Calculated properties

Task: estimate the DFT (r2SCAN) result for an O atom (neighbours Ga at 1.86 Å (which has 4 O), In at 2.22 Å (4 O), In at 2.25 Å (6 O); 2.78 Å from the defect) at an O vacancy (charge +1; the missing O was bonded to 2 In and 2 Zn; nearest metals In at 2.1 Å, Zn at 2.4 Å, In at 2.4 Å, Zn at 2.8 Å and Zn at 3.8 Å) in amorphous form of InGaZnO4 (remark: a learned potential made the glass; it may ionize in a larger cell; this form is never the stable one in HSE06).
Answer: s-channel spin population in the atom's projector augmented-wave sphere 0.013 electrons and p contribution to the atom's net spin in its projector augmented-wave (PAW) sphere 0.038 electrons